DFT results

| formula | space group | case | theory | density of states within about 0.2 eV of the Fermi energy [states/eV per atom] |
|---|---|---|---|---|
| Ti2Nb3Ru5 | P4/mmm, No. 123 | 2.5 GPa | SOGGA | 0.884 |
| ordered Sn0.4Si0.6 | Imma, No. 74 | with the lattice vectors of Ge2Si3 | PBEsol | 0.096 |